Calculated properties

Crystal  Space group  Theory  Remark  Bulk modulus B_0 [GPa]
tetragonal Rb₅AgSOTe  #99  SevenNet-l3i5 (machine-learned potential)  -  15
tetragonal Hf₄GaSi  #97  DFT (PBEsol)  -  137
HgIn4As4Se  R3m  PET-OMat-S (machine-learned potential)  -  47
orthorhombic Rb₃AuI₄  #65  PET-OMat-S (machine-learned potential)  doubtful: it relaxed to a cell whose proportions differ from the given one's by over 8%  5
tetragonal Y₂HfN₃  #139  MACE-MPA-0 (machine-learned potential)  -  181
trigonal GaGeSb  #164  hybrid DFT (HSE06)  -  56
tetragonal W₂Co₆AlCu₃  #107  PET-OMat-S (machine-learned potential)  -  183
rhombohedral CaLa₂SnO₆  #146  DFT (r2SCAN)  -  106
cubic MgAgPtZn  #216  DFT (PBEsol)  -  125
tetragonal NiAg₂Zn₃  #123  SevenNet-0 (machine-learned potential)  -  101
tetragonal Ir₂InPb  #123  DFT (PBEsol)  -  170
cubic Ca₂AgSb  #225  PET-MAD-S 1.6 (machine-learned potential)  -  40